Computed values

According to r²SCAN, AgAl$_{3}$Ti$_{2}$ (space group R$\bar{3}$m, No. 166) has a net magnetization of 0.31 Bohr magnetons per atom.

According to r²SCAN, Mn$_{3}$Pd$_{12}$Sb (space group P4/mmm, No. 123) has a second-order elastic constant C$_{11}$ of 211 GPa, a second-order elastic constant C$_{12}$ of 138 GPa, a second-order elastic constant C$_{13}$ of 141 GPa, a second-order elastic constant C$_{33}$ of 204 GPa, a second-order elastic constant C$_{44}$ of 80.5 GPa and a second-order elastic constant C$_{66}$ of 74.7 GPa.

At the r2SCAN+U level, CoO$_{8}$Sr$_{4}$Ti (space group Cmmm, No. 65) shows a net magnetization of 0.00 Bohr magnetons per atom.

At the r²SCAN level, Mn2Fe (space group Cm) shows a density of states at the Fermi level of 0.55 per eV per atom.

At the r²SCAN level, Er5NiPb3 (space group P63/mcm) shows a density of states at the Fermi level of 0.71 per eV per atom.

At the r²SCAN level, Ca$_{3}$Ga$_{4}$Mg$_{7}$ (space group C2/m, No. 12) shows a second-order elastic constant C$_{46}$ of 1.5 GPa.

According to r2SCAN+rVV10, BrCl$_{3}$Nb (space group C2/m, No. 12) has an electron effective mass m$_{n}$* (density of states) of 2.7 m_e, a N$_{c}$ at 300 K of 1.1e+20 cm⁻³, a spacing of the two lowest CBs of 0.30 eV, an effective mass (holes) of 27 m_e, a valence band DOS mass of 21 m_e and an effective density of states at the valence band edge at 300 K of 2.3e+21 cm⁻³.

According to r²SCAN, RbBe2F5 (space group C2) has an effective mass of electrons of 0.59 m_e.

According to r2SCAN+rVV10, SeSnTe$_{2}$ (space group Cmcm, No. 63) has an imaginary dielectric function ε$_{2}$ (interband only) at 3 eV of 13 and an imaginary dielectric function ε$_{2}$ (interband only) at 5 eV of 5.9.

According to r2SCAN+U, HLiMnO$_{5}$S (space group P2$_{1}$/c, No. 14) has an E above hull of 0.0 meV per atom and a crystallographic density D$_{x}$ of 3.04 g cm⁻³.

At the r2SCAN+rVV10 level, Cd$_{4}$S$_{3}$Se (space group R3m, No. 160) shows a mean Bader basin volume V$_{Bader}$ of Cd of 20.9 Å³, a mean Bader basin volume V$_{Bader}$ of Se of 33.3 Å³ and a mean Bader basin volume V$_{Bader}$ of S of 29.9 Å³.

At the r2SCAN+rVV10 level, Cl$_{8}$Li$_{2}$SrZr (space group P$\bar{1}$, No. 2) shows an E above hull of 63 meV per atom, a cohesive energy of 4.10 eV per atom and a crystallographic density D$_{x}$ of 2.54 g cm⁻³.